Simulation summary

zinc-blende InP (space group F-43m), vacancy of In, charge -1, spin 1, about C2v symmetry, nucleus: In with 4 P at 2.51 to 2.59 Å, 4.91 Å from the atom with the most spin, mean of 2 alike by DD-PBE0 on HSE06 geometries (remark: a lower, rearranged state exists; the ground state is unsure; the isotropic part lacks core polarization) => ¹¹⁵In isotropic hyperfine constant -12.2 MHz, ¹¹⁵In anisotropic HF coupling A$_{aniso}$ (A∥ = A$_{iso}$ + 2A_aniso) -0.21 MHz
bixbyite indium sesquioxide, substitutional nitrogen on the oxygen site neighboring an interstitial fluorine atom, charge -1, spin 1/2, about C1 symmetry, nucleus: In with 5 O at 2.12 to 2.27 Å and 1 F at 2.22 Å, 2.57 Å from the atom with the most spin by r2SCAN on HSE06 geometries (remark: a lower, rearranged state exists; the isotropic part lacks core polarization) => ¹¹⁵In isotropic hyperfine constant -218 MHz, ¹¹⁵In anisotropic HF coupling A$_{aniso}$ (A∥ = A$_{iso}$ + 2A_aniso) 10.6 MHz
InGaZnO4 (space group P2/m), S on O's site, Ga and Zn ordered in rows, charge +1, spin 1/2, on the O site with 2 Ga and 2 Zn at a mean 2.03 Å, about Cs symmetry, nucleus: In with 6 O at 2.12 to 2.26 Å, 3.38 Å from the atom with the most spin by r2SCAN on HSE06 geometries (remark: this charge is never the stable one; the isotropic part lacks core polarization) => ¹¹⁵In isotropic hyperfine constant -20.9 MHz, ¹¹⁵In anisotropic HF coupling A$_{aniso}$ (A∥ = A$_{iso}$ + 2A_aniso) -0.49 MHz